First-principles data

* intermetallic Ta<sub>2</sub>Cr (space group P4/nmm): GAM calculated electronic band gap 0.00 eV
* ordered LiTaSe<sub>0.5</sub>S<sub>1.5</sub> (space group P3m1), ε_[1-100] = +0.75%, uniaxial: HISS calculated electronic band gap 1.18 eV
* In<sub>3</sub>Al<sub>3</sub>AsN<sub>4</sub>Sb (space group Cm): HISS+SOC calculated electronic band gap 0.00 eV
* barium hexafluorostannate (space group R-3m), ε_[11-20] = -1%, uniaxial: DD-RSH-CAM+SOC calculated electronic band gap 11.87 eV
* ScZrAl (space group P4/nmm): r2SCAN+D3(BJ)-ATM calculated electronic band gap 0.00 eV
* Ta<sub>6</sub>As<sub>5</sub>P (space group P-62m): SCAN calculated electronic band gap 0.00 eV
* InGa<sub>4</sub>N<sub>3</sub>Sb<sub>2</sub> (space group R3m): HSE06 calculated electronic band gap 0.00 eV
* lanthanum digermanide (space group I4<sub>1</sub>/amd), using the LaSi<sub>2</sub> cell parameters: HSE06 calculated electronic band gap 0.00 eV; vs lab value: unstrained LaGe2 (ThSi2 type (tI12), I41/amd): band gap 0 eV (a metal, no gap)
* diarsenic triselenide (space group P-3m1): rMGGAC calculated electronic band gap 0.89 eV; vs lab value: As2Se3 (amorphous): optical gap 1.7 eV (optical absorption edge)
* Lu<sub>4</sub>SnC<sub>2</sub>Bi (space group P-6m2): r2SCAN calculated electronic band gap 0.00 eV
* beryllium monoxide (space group F-43m): RS-DDH calculated electronic band gap 10.01 eV; vs lab value: BeO (wurtzite, P63mc): band gap 10.63 eV (77 K, direct)
* ordered Sc<sub>0.8</sub>Ga<sub>0.2</sub>N (space group Immm), using the Sc<sub>4</sub>InN<sub>5</sub> cell parameters: HISS calculated electronic band gap 2.10 eV
* titanite-type CaAlSiO<sub>4</sub>F: DD-RSH-CAM+SOC calculated electronic band gap 9.77 eV
* ordered In<sub>0.75</sub>Al<sub>0.25</sub>P<sub>0.5</sub>As<sub>0.5</sub> (space group P3m1), ε_[1-100] = -1.5%, uniaxial: r2SCAN calculated electronic band gap 0.79 eV
* intermetallic ZrMnPt (space group P4/nmm): MS2 (remark: not the ground state) calculated electronic band gap 0.00 eV
* hafnium aluminum silicide (HfAl<sub>2</sub>Si) (space group I-4m2): PBEsol calculated electronic band gap 0.00 eV